Q: What does r2SCAN+SOC give for Mg2PdAu6(010) surface (C2/m, No. 12) (5.9 Å film)?
A: The electron work function is 4.59 eV.

Q: What does OFR2 give for MnCoCuAl (F-43m, No. 216) (remark: doubtful: it includes the strain energy of another functional's geometry)?
A: The energy relative to the composition-weighted average of MnCo2Al and MnCu2Al in their Fm-3m forms is 61.10 meV/atom.

Q: What does DFT-PBEsol give for FeNi2 (Cmcm)?
A: The formation energy is -0.06 eV/atom.

Task: estimate the DFT-PBEsol result for the (100) surface of IrAgGe2 (Pmn21) (5.5 Å film).
Answer: D(E) averaged from about 0.2 eV below to about 0.2 eV above EF 0.496 states/eV per atom